Computed values

Calculations on aniline adsorbed on Ru(0001), with a full layer of H in fcc hollows (intact molecule, surface coverage 0.99 nm^-2) with r2SCAN+rVV10 yield an adsorbate charge state from Bader charge analysis (net charge, electron gain negative) of 0.12 e and an adsorbate-induced work-function shift, Δφ of -0.26 eV.

Calculations on an In atom (bonded to 5 O; 2.84 Å from the defect) at an O vacancy (charge +2; the missing O was bonded to 2 In, 1 Ga and 1 Zn; nearest metals Zn at 2.5 Å, In at 2.8 Å, Ga at 2.8 Å, In at 3.3 Å and In at 3.5 Å) in amorphous In-Ga-Zn-O (In:Ga:Zn = 3:2:1) with r2SCAN (remark: such values missed their lab check, which had only other elements; a learned potential made the glass; includes a lasting rearrangement of the glass) yield a nuclear quadrupole interaction constant C_Q(¹¹⁵In) of -397 MHz and an asymmetry parameter of the nuclear quadrupole interaction of 0.09.

With r2SCAN ΔSCF on r2SCAN+rVV10 geometries, we obtain for a C atom (bonded to H and 2 C; one of 5 alike) of intact adsorbed aniline on amorphous HfO$_{2}$ bearing 6.7 fluorine atoms per square nanometer (coverage 0.84 × 10¹⁴ cm⁻²) (remark: its lab check passed, but had no case like this; one small patch, and a learned potential made the glass; the surface is metastable, as it has a lower form) a BE(C 1s) relative to E$_{vac}$ of the surface prior to adsorption (single-line experimental calibration) of 290.74 eV.

Calculations on interstitial B in amorphous TaN (optimized from starting points in the largest free-volume pockets, avg. over sites) with PBEsol on r2SCAN geometries (remark: not checked against measurements; a learned potential made the glass) yield a dissolution energy relative to bulk B of 0.27 eV.

With r2SCAN, we obtain for the Σ5 (210) symmetric tilt grain boundary about the [001] axis in L12 Al$_{3}$Sc, with Zn substituting for Sc (0.89 solute atoms/nm²) (remark: not checked against measurements) an E$_{seg}$ at the most stable site vs. the same site type in bulk Al$_{3}$Sc (negative if bound) of -0.98 eV.

With HSE06 on r2SCAN geometries, we obtain for an O atom (bonded to 2 Ga and 1 Zn; 3.03 Å from the defect) at an O vacancy (charge 0; the missing O was bonded to 1 In, 2 Ga and 1 Zn; nearest metals Ga at 1.5 Å, Ga at 1.7 Å, Zn at 2.2 Å, In at 2.4 Å and Ga at 3.5 Å) in glassy InGaZnO$_{4}$ (remark: such values missed their lab check; a learned potential made the glass) a ¹⁷O quadrupole coupling constant (C_Q) of 6.16 MHz.

With RPBE//rev-vdW-DF2, we obtain for the bond scission of adsorbed CH$_{3}$OH that gives CH$_{3}$O* and H* on rhodium (211) (remark: not checked against measurements) a reaction energy at infinite separation of the adsorbed species of -0.41 eV.

With HSE06, we obtain for an adatom of N on the S face on free-standing monolayer MoSSe (Janus 2H) a stable charge state at midgap Fermi level of 0.00 e, a maximum stable charge state of 1 e and a q$_{min}$ (stable charge states) of -1 e.